At the GGA-PBEsol level, Al$_{3}$Sc (space group Pm$\bar{3}$m) (L1₂ structure, uniaxial-stress compression along [111]) (remark: not checked against measurements; in r2SCAN an instability sets in before the peak) shows a theoretical compressive strength at the first true-stress peak of 41.8 GPa and a nominal compressive strain at the stress maximum of 19 %.